Simulation summary

With BLYP, we obtain for the (001) surface of Ca2WO5 (C2) (slab thickness = 10.7 Å) an electron affinity (EA) of 1.39 eV.

Calculations on an atomically thin sheet of AlOCl (Pca21) (N = 2 layers) with r²SCAN+rVV10 yield an electron affinity (EA) of 3.52 eV.

Calculations on the (010) surface of Cu3Nb2O8 (P-1) (slab thickness = 14.4 Å) with DFT-r2SCAN (remark: not the ground state) yield an electron affinity (EA) of 3.33 eV.

Calculations on the (11-20) surface of LiMgH3 (R-3) (slab thickness = 9.9 Å) with LAK yield an electron affinity (EA) of 1.79 eV.

Calculations on the (100) surface of NaAuI3 (C2/m) (slab thickness = 11.0 Å) with DFT-PBEsol yield an electron affinity (EA) of 4.99 eV.

With DFT-HSE06, we obtain for the (110) surface of SrSbS2I (P21/m) (slab thickness = 12.6 Å) an electron affinity (EA) of 3.75 eV.

Calculations on the (100) surface of MgGaNO (Pca21) (slab thickness = 5.6 Å) with SOGGA yield an electron affinity (EA) of 3.26 eV.

Calculations on the (010) surface of Sn2Ge3Te5 (Cm) (slab thickness = 6.4 Å) with DFT-PBEsol yield an electron affinity (EA) of 4.30 eV.

With DFT-r2SCAN, we obtain for the (001) surface of YAgS2 (P-421m) (slab thickness = 4.1 Å) an electron affinity (EA) of 3.35 eV.

Calculations on the (100) surface of CaAlSiN3 (P21) (slab thickness = 4.9 Å) with DFT-HSE06 yield an electron affinity (EA) of 1.11 eV.

With HISS, we obtain for the (10-11) surface of SrMn2F6 (P-31m) (slab thickness = 14.0 Å) an electron affinity (EA) of 1.76 eV.

With r²SCAN+D3(BJ)-ATM, we obtain for the (11-20) surface of GaAl3N3As (P3m1) (slab thickness = 6.5 Å) an electron affinity (EA) of 3.59 eV.